Formula, Space group, System, Method, Remark, Result
Nb₅Ni, "Cmmm, orthorhombic", "+2% (001) biaxial strain, out-of-plane dimension fixed", r2SCAN meta-GGA, -, mean density of states in a window of roughly ±0.2 eV centred on EF 1.013 states/eV per atom; strain energy Es 16.42 meV per atom; average in-plane stress (σxx + σyy)/2 (tensile > 0) 7.372 GPa
Mn₈B₃C, "P422, tetragonal", -, MACE-MPA-0 (machine-learned potential), -, volume per atom 8.6 Å³ per atom
Ba₂AgO₂F, "R3̄m, rhombohedral", -, r2SCAN meta-GGA, without LO-TO splitting, ω_max(Γ) 535 cm⁻¹
Si₂CGe, "P6₃mc, hexagonal", -, LDA (VWN), -, mean density of states in a window of roughly ±0.2 eV centred on EF 0.175 states/eV per atom
YNbSi, "P4/nmm, tetragonal", -, DFT (PBEsol), -, volume per atom 20.2 Å³ per atom
CaPbHf₂O₆, "Imm2, orthorhombic", "(100) biaxial strain, ε = +2%", BLYP, -, calculated band gap Eg 3.39 eV
In₃AlP₃As, "Cm, monoclinic", -, PBEsol+D3(BJ), -, calculated band gap Eg 0.81 eV
CuHg₂GaTe₃S, "Cm, monoclinic", -, r2SCAN meta-GGA, -, volume per atom 28.7 Å³ per atom
Cu₂CdGeS₂Te₂, "Fmm2, orthorhombic", -, DFT (PBEsol), without LO-TO splitting, ω_max(Γ) 306 cm⁻¹
Mg5Y, Cmmm, -, revTPSS, -, volume per atom 24.2 Å³ per atom
LaPd2Au, R-3m, -, DFT (PBEsol), -, formation enthalpy -0.66 eV per atom
Sc₄NO₃, "Pm3̄m, cubic", -, optB86b-vdW, -, mean density of states in a window of roughly ±0.2 eV centred on EF 0.326 states/eV per atom